First-principles data

transition-state theory on rev-vdW-DF2//r²SCAN+rVV10 gives the reaction [C3H5O]* + Hf(NMe2)4 → NMe2* + [C3H5O]Hf(NMe2)3* (Hf(NMe2)4 = tetrakis(dimethylamido)hafnium) at a full inhibitor layer of acetone (bound by acetone → C3H5O* + ½ H2; 4.7 per nm²), less one molecule per cell, on clean (110) surface of tungsten (surface cell area 1.48 nm², p = 10 Pa) (remark: not checked against measurements; an unconfirmed saddle; the product can fall back, so it assumes a further step that takes 1 s; with estimated vibrations) a log10 of the net rate per site in s⁻¹ at 150 °C, for this reaction in the absence of competing ones of -19.2, a log10 of the net rate per site in s⁻¹ at 250 °C, for this reaction in the absence of competing ones of -19.2 and a log10 of the net rate per site in s⁻¹ at 350 °C, for this reaction in the absence of competing ones of -19.3.

transition-state theory on HSE06-D3(BJ)//r²SCAN+rVV10 predicts that the reaction O-[C3H9Si]* + Mn(iPr-amd)2 → O-Mn(iPr-amd)* + [C3H9Si]iPr-amd (Mn(iPr-amd)2 = bis(N,N'-diisopropylacetamidinato)manganese) at a full inhibitor layer of (dimethylamino)trimethylsilane (bound by SiMe3(NMe2) + H* → SiC3H9* + C2H7N; 2.8 per nm²) on amorphous SiO2 surface with an OH density of 4.1 nm⁻² (surface cell area 1.45 nm², p = 10 Pa) (remark: not checked against measurements; a higher saddle may lie on the way; an unconfirmed saddle; one patch of a glass that a learned potential made; the slab has a lower form; with estimated vibrations) has a log10[k(250 °C)/s⁻¹] for the adsorbed precursor state reacting of -26.5.

ωB97M-V//r²SCAN+rVV10 gives the reaction N-H* + Ru(EtCp)(NC4H4) → N-Ru(EtCp)* + pyrrole (Ru(EtCp)(NC4H4) = (ethylcyclopentadienyl)(pyrrolyl)ruthenium) on amorphous Si3N4 with 4.3 NH2 and 4.3 NH per nm² (1.16 nm² cell) (remark: not checked against measurements; its edge-sharing tetrahedra may be unusually reactive; one patch of a glass that a learned potential made; the slab has a lower form) a net reaction energy with reactants and products at infinite separation and the surface annealed of 0.85 eV.

transition-state theory on optB88-vdW//r²SCAN+rVV10 predicts that the reaction Si(nPr)(OMe)3 → C6H15O3Si* + H* (by C-H scission, with the H going to the surface's N; Si(nPr)(OMe)3 = trimethoxy(propyl)silane) on uncovered cubic TaN(100) in a distorted form (surface cell area 1.54 nm², p = 10 Pa) (remark: r2SCAN+rVV10 missed its lab check on sticking probabilities; a structure isn't fully relaxed; its electronic state is in doubt; the ideal slab's distortion is peculiar to this cell; with estimated vibrations) has a log10[k(250 °C)/s⁻¹] for the adsorbed precursor state reacting of -3.4.

transition-state theory on optB88-vdW//r²SCAN+rVV10 gives the reaction Mo(CO)5* + H2 → Mo(CO)5(H2) (which leaves the surface) on wurtzite CoO(0001) with 5.7 bridging OH per nm² (a model of cobalt's native oxide), carrying the product of Mo(CO)6 → Mo(CO)5* + CO (surface cell area 1.40 nm², p = 10 Pa) (remark: not checked against measurements; this method nearly closes the oxide's gap) an Arrhenius activation energy referenced to the adsorbed state at 250 °C of 0.78 eV, a log10[k(250 °C)/s⁻¹] for the adsorbed precursor state reacting of 4.1, a log10(k_rev/s⁻¹) at 250 °C of 10.0 and a base-10 logarithm of the reactive sticking coefficient, 250 °C of -8.8.

r²SCAN+rVV10 gives (cyclopentadienyl)tris(dimethylamido)hafnium adsorbed on a full inhibitor layer of 1-octanethiol (bound by OctSH + OH* → C8H17S* + H2O; 4.2 per nm²), less one molecule per cell, on amorphous HfO2 surface with an OH density of 6.7 nm⁻² (slab cell with a surface area of 1.19 nm²) (remark: not checked against measurements; one patch of a glass that a learned potential made) a molecular adsorption energy (negative if bound) of -0.90 eV.

transition-state theory on HSE06-D3(BJ)//r²SCAN+rVV10 predicts that the reaction O-H* + MoCl5 → O-MoCl4* + HCl at a full inhibitor layer of acetic acid (bound by AcOH + OH* → C2H3O2* + H2O; 3.4 per nm²) on amorphous WO3 with an OH density of 4.1 nm⁻², as a model of native W oxide (surface cell area 1.46 nm², p = 10 Pa) (remark: not checked against measurements; an unconfirmed saddle; its electronic state is in doubt; may be too low, as electrons probably enter the slab's coarsely sampled conduction band; one patch of a glass that a learned potential made; with estimated vibrations) has an Arrhenius activation energy referenced to the adsorbed state at 400 °C of 2.12 eV, a log10[k(400 °C)/s⁻¹] for the adsorbed precursor state reacting of -1.7 and a base-10 logarithm of the reactive sticking coefficient, 400 °C of -11.0.

r²SCAN+rVV10 gives the reaction Si(NCO)4 → Si(NCO)3* + NCO* at a full inhibitor layer of aniline (bound by aniline → C6H6N* + ½ H2; 2.6 per nm²) on bare Mo(110) (1.54 nm² cell) (remark: not checked against measurements; an unconfirmed saddle) an E_TS − E(separated reactants) of 0.95 eV, an activation energy from the adsorbed state of 1.74 eV and a ΔE_TS, inhibited minus uninhibited surface, each at its best site of 5.15 eV.

rev-vdW-DF2//r²SCAN+rVV10 gives the reaction [C8H17S]* + Mo(CO)6 → [C8H17S]Mo(CO)5* + CO at a full inhibitor layer of 1-octanethiol (bound by OctSH → C8H17S* + ½ H2; 5.6 per nm²), less one molecule per cell, on clean TiN(100) (slab cell with a surface area of 1.78 nm²) (remark: not checked against measurements; from a constrained structure, not a true saddle; the reference layer relaxed to a lower form) an E_TS − E(separated reactants) of 3.05 eV.

transition-state theory on optB88-vdW//r²SCAN+rVV10 gives the reaction HfCp2Me2 → HfC11H13* + CH3* (HfCp2Me2 = bis(cyclopentadienyl)dimethylhafnium) at a full inhibitor layer of butanethiol (bound by BuSH → C4H9S* + ½ H2; 6.1 per nm²), less one molecule per cell, on bare Cu(111) (1.48 nm² cell, gas at 10 Pa) (remark: not checked against measurements; a surface atom is drawn up, over an unknown barrier; from a constrained structure, not a true saddle; the final products' energy is unknown; the inhibitors move aside, over an unknown barrier; with estimated vibrations) a log10 of the net rate per site in s⁻¹ at 150 °C, for this reaction in the absence of competing ones of -57.6, a log10 of the net rate per site in s⁻¹ at 250 °C, for this reaction in the absence of competing ones of -46.9 and a log10 of the net rate per site in s⁻¹ at 350 °C, for this reaction in the absence of competing ones of -39.7.

RPBE//r²SCAN+rVV10 gives the reaction Ru(cymene)(chd) → C16H21Ru* + H* (by C-H scission; Ru(cymene)(chd) = (1,3-cyclohexadiene)(p-cymene)ruthenium) on clean (111) surface of platinum (slab cell with a surface area of 1.07 nm²) (remark: not checked against measurements; its electronic state is in doubt) a final-state energy with products adsorbed, relative to reactants at infinite separation of 1.32 eV.

transition-state theory on HSE06-D3(BJ)//r²SCAN+rVV10 predicts that the reaction Si-H* + MoF6 → Si-F* + MoHF5 on H-passivated 4H-SiC(0001) with one H atom per top-layer Si (surface cell area 0.98 nm², p = 10 Pa) (remark: r2SCAN+rVV10 missed its lab check on sticking probabilities; on the hexagonally stacked one of this polytype's two terraces) has a log10(k_rev/s⁻¹) at 250 °C of -4.3 and a base-10 logarithm of the reactive sticking coefficient, 250 °C of -14.8.

rev-vdW-DF2//r²SCAN+rVV10 gives an inhibitor layer of trimethoxy(phenyl)silane (bound by SiPh(OMe)3 + H* → SiC8H11O2* + CH4O) on amorphous Al2O3 surface with an OH density of 7.2 nm⁻² (slab cell with a surface area of 1.11 nm²) (remark: r2SCAN+rVV10 missed its lab check on layers' densities and losses; one patch of a glass that a learned potential made; sensitive to the site; the full layer is bonded otherwise than a lone molecule; the slab has a lower form) a saturation coverage, until sites run out or further molecules gain over 0.7 eV less than the first of 1.8 molecules per nm².

RPBE//r²SCAN+rVV10 gives the reaction Hf(NMe2)4 → Hf(NMe2)3* + NMe2* (Hf(NMe2)4 = tetrakis(dimethylamido)hafnium) on clean (111) surface of rhodium (slab cell with a surface area of 0.99 nm²) (remark: not checked against measurements; its electronic state is in doubt; r2SCAN+rVV10's magnetism here may be an artefact) a final-state energy with products adsorbed, relative to reactants at infinite separation of 1.03 eV.

optB88-vdW//r²SCAN+rVV10 gives the reaction HfCl4 → HfCl3* + Cl* at a full inhibitor layer of 1-octanethiol (bound by OctSH → C8H17S* + ½ H2; 5.7 per nm²), less one molecule per cell, on bare Ru(0001) (1.57 nm² cell) (remark: not checked against measurements; the reference layer relaxed to a lower form; the top may be a constrained point on the way into the layer) an E_TS − E(separated reactants) of 0.93 eV and a ΔE_TS, inhibited minus uninhibited surface, each at its best site of 3.18 eV.

r²SCAN+rVV10 predicts that the reaction Mo(CO)6 → Mo(CO)5* + CO on Si(100)-(2×1), with one NH2 and one H on each dimer, and every NH2 on the same side of the row (1.18 nm² cell) (remark: this method missed its lab check on barriers) has an activation energy from the adsorbed state of 1.35 eV and an E_TS − E(separated reactants) of 0.86 eV.

transition-state theory on r²SCAN+rVV10 gives bis(ethylcyclopentadienyl)ruthenium adsorbed on Co(0001) surface with a full monolayer of hydrogen adsorbed at fcc sites (slab cell with a surface area of 0.84 nm²) (remark: not checked against measurements; another reaction may be faster; crowded by its periodic images) an Arrhenius activation energy for molecular desorption (250 °C) of 0.88 eV, a log10 of the desorption prefactor of the molecularly adsorbed species in s⁻¹ at 250 °C of 17.1, a base-10 logarithm of the rate constant for desorption of the intact molecule in s⁻¹ at 150 °C of 6.6, a base-10 logarithm of the rate constant for desorption of the intact molecule in s⁻¹ at 250 °C of 8.6, a base-10 logarithm of the rate constant for desorption of the intact molecule in s⁻¹ at 350 °C of 10.0 and a base-10 logarithm of the rate constant for desorption of the intact molecule in s⁻¹ at 450 °C of 10.9.

optB88-vdW//r²SCAN+rVV10 gives the reaction O-[C3H9Si]* + MoCl5 → O-MoCl4* + [C3H9Si]Cl at a full inhibitor layer of (dimethylamino)trimethylsilane (bound by SiMe3(NMe2) + H* → SiC3H9* + C2H7N; 3.3 per nm²) on Si0.5Ge0.5(100) with Si–Ge dimers each carrying OH on the Si and H on the Ge, the OH alternating sides along the row (slab cell with a surface area of 1.22 nm²) (remark: not checked against measurements; a higher saddle may lie on the way; an electron may have moved between the precursor and the surface; from a constrained structure, not a true saddle; one random arrangement of the alloy) an E_TS − E(separated reactants) of 2.96 eV and an activation energy from the adsorbed state of 3.85 eV.

ωB97M-V//r²SCAN+rVV10 gives the reaction Ge-H* + Hf(NMe2)4 → Ge-Hf(NMe2)3* + HNMe2 (Hf(NMe2)4 = tetrakis(dimethylamido)hafnium) on dimerized Ge(100)-(2×1) surface saturated with one H atom per dimer atom (slab cell with a surface area of 1.28 nm²) (remark: r2SCAN+rVV10 missed its lab check on barriers) an activation energy from the adsorbed state of 0.54 eV and an E_TS − E(separated reactants) of -0.27 eV.

r²SCAN+rVV10 gives the reaction Mo(CO)2(NO)* + H2 → Mo(CO)(NO)(H2)* + CO on amorphous TiO2 with 4.1 OH per nm², carrying the product of O-H* + Mo(MeCp)(CO)2(NO) → O-Mo(CO)2(NO)* + MeCpH (slab cell with a surface area of 1.46 nm²) (remark: one patch of a glass that a learned potential made) a d_TS(Mo–H) of the bond formed in the reaction of 1.97 angstrom, a Mo–C separation at the saddle point for the bond that breaks of 3.00 angstrom and a TS imaginary frequency (lower bound) of 293 cm⁻¹.

HSE06-D3(BJ)//r²SCAN+rVV10 predicts that the reaction Ru(EtCp)* + H2 → RuH(EtCp)* + H* (with that H on an atom that held the fragment) on amorphous MoO3 with 4.1 OH per nm² (a model of molybdenum's native oxide), carrying the product of O-H* + Ru(EtCp)2 → O-Ru(EtCp)* + EtCpH (slab cell with a surface area of 1.46 nm²) (remark: not checked against measurements; from a constrained structure, not a true saddle; one patch of a glass that a learned potential made; the reference surface relaxed to a lower form) has an activation energy from the adsorbed state of 0.68 eV and an E_TS − E(separated reactants) of 0.56 eV.

transition-state theory on r²SCAN+rVV10 predicts that the reaction Hf(NMe2)4 → Hf(NMe2)3* + NMe2* (Hf(NMe2)4 = tetrakis(dimethylamido)hafnium) on hydroxylated hexagonal La2O3(0001) slab with a surface OH concentration of 10.0 nm⁻² (surface cell area 1.20 nm², p = 10 Pa) (remark: this method missed its lab check on sticking probabilities; a lower path may exist; includes a rearrangement of the surface; the slab has a lower form; the surface has many forms, and lower ones may exist; with estimated vibrations) has a log10(A / s⁻¹) for the reaction from the adsorbed state at 250 °C of 12.9 and a log10[k(250 °C)/s⁻¹] for the adsorbed precursor state reacting of 0.7.

transition-state theory on rev-vdW-DF2//r²SCAN+rVV10 predicts that the reaction [C5H7O2]* + Ru(EtCp)2 → EtCp* + [C5H7O2]Ru(EtCp)* (Ru(EtCp)2 = bis(ethylcyclopentadienyl)ruthenium) at a full inhibitor layer of acetylacetone (enol) (bound by Hacac + OH* → C5H7O2* + H2O; 2.5 per nm²), less one molecule per cell, on model ruthenium native oxide, disordered RuO2 on Ru(0001), OH density 3.8 per nm² (surface cell area 1.57 nm², p = 10 Pa) (remark: not checked against measurements; from a constrained structure, not a true saddle; its electronic state is in doubt; one patch of a glass that a learned potential made; with estimated vibrations) has a log10[k(250 °C)/s⁻¹] for the adsorbed precursor state reacting of -22.1.